Calculated properties

## C on Al's site near the interface of amorphous Al2O3 on amorphous InGa3Zn2O8, 0.6 Å into the amorphous InGa3Zn2O8 from interface 1, at a site bonded to 5 O
HSE06 results
remark: one site in one model; shallow levels aren't counted
stable charge across the gap of amorphous InGa3Zn2O8: 1 e